Calculated properties

bare Ir(111), surface Ir atom (bonded to 9 Ir, and to C of the adsorbate; 0.1 Å above the adsorbate-free surface's top heavy atom) beside reacted ZnMe2 (split into CH3Zn (on Ir) and CH3 (on Ir)), coverage 0.98 per nm²
functional: PBEsol ΔSCF on r²SCAN+rVV10 geometries
remark: its lab check passed, but had no case like this; other products may be lower
Ir 4f7/2 core-electron binding energy (CEBE) from E_F on a scale anchored to one measured line: 60.48 eV
XPS chemical shift of Ir 4f7/2 from the substrate component: -0.32 eV